First-principles data

Q: What does r2SCAN+U give for NaGdMgWO6 [P21]?
A: The formation energy per atom is -2.89 eV/atom.

Task: estimate the r2SCAN meta-GGA result for Sc2MgC [R-3m] (no spin).
Answer: formation energy per atom -0.44 eV/atom

Task: estimate the r2SCAN meta-GGA result for wurtzite zinc telluride [P6_3mc, no. 186].
Answer: formation energy per atom -0.56 eV/atom
In the lab, ZnTe (F-43m) shows a formation enthalpy of -28.1 kcal/mol (298 K).

Task: estimate the r2SCANh result for Al15 C8 S8 Sb1 [C2, no. 5].
Answer: formation energy per atom -0.59 eV/atom

Task: estimate the r2SCAN meta-GGA result for Mg2NF [I41/amd].
Answer: formation energy per atom -2.02 eV/atom

Task: estimate the DFT (PBEsol) result for Ba2 Bi1 [I4/mmm, no. 139].
Answer: formation energy per atom -0.83 eV/atom

Q: What does r2SCAN meta-GGA give for rhombohedral barium cyanamide?
A: The formation energy per atom is -0.89 eV/atom.
As measured, BaCN2 (phase not stated) has a formation enthalpy of -63.6 kcal/mol (298 K).

Q: What does optB86b-vdW give for Fe2P-type Pt2Ge [P-62m]?
A: The formation energy per atom is -0.34 eV/atom.